DFT results

C9H14O4S in P-1, triclinic | r2SCAN+rVV10 | energy above hull: 199 meV/atom | cohesive energy: 4.49 eV/atom | density: 1.52 g/cm³
AlIrRuY2 in Imm2, orthorhombic | r2SCAN | nearest neighbours (Ru–Al): 2.52 Å | nearest neighbours (Ir–Al): 2.54 Å | nearest neighbours (Y–Ir): 2.97 Å
Bi2CeCs2S6 in C2/m, monoclinic | r2SCAN + spin-orbit coupling | r2SCAN gap with the coupling: 0.92 eV
Ir4Sc4Y5 in I4/m, tetragonal | r2SCAN | elastic constant (C16): -5.1 GPa
AgBi2Zr6 in P-62m, hexagonal | r2SCAN | calculated band gap with spin-orbit coupling: 0.00 eV
Ir3Ni in R-3m, rhombohedral | r2SCAN | mean Bader basin volume (Ni): 10.3 Å³ | mean Bader basin volume (Ir): 14.5 Å³
clinocervantite (antimony tetroxide) | r2SCAN shifted to the HSE06 gap | onset of direct absorption at 1 per μm: 4.00 eV | calculated onset above band gap: 0.49 eV | onset of direct absorption at 10 per μm: 4.63 eV | direct absorption at 589 nm: 0.00 per μm | efficiency of an ideal solar cell 0.5 μm thick by direct absorption: 0.3 %
Ca2MgO6Pt in P21/c, monoclinic | r2SCAN | resistivity times mean free path along worst axis: 42.2 ×10⁻¹⁶ Ω m² | spin polarisation of current: -99 %
Cu2Ga3Pd in Pmc21, orthorhombic | r2SCAN | interband ε2 (3 eV): 14 | interband ε2 (5 eV): 7.8
Pt2Sn2Y in P4/nmm, tetragonal | r2SCAN | colour CIELAB (L*): 74 | colour CIELAB (a*): 6 | colour CIELAB (b*): 5 | colour CIELAB (C*): 8
SrCu3O4 in Pm-3n | HSE06 | calculated band gap: 2.3 eV
Ba5Ga2As in I4/mcm | r2SCAN | magnetisation: 0.086 T | spin polarisation at Fermi level: 17 %